Simulation summary

Crystal  System  Method  Remark  ΔE$_{B}$(In 3d) relative to the perfect crystal (initial state, mean of 6 atoms 3.4 Å from the defect centre) [eV]  Initial-state chemical shift of the indium 3d binding energy for one atom 3.9 Å from the centre of the defect, referenced to the perfect lattice [eV]
bixbyite In$_{2}$O$_{3}$  point defect Zr$_\text{In}$, net charge +1, at the In lattice position having 6 O atoms 2.13 to 2.23 Å away  r²SCAN  such values missed their lab check, which had only other elements  0.41  0.32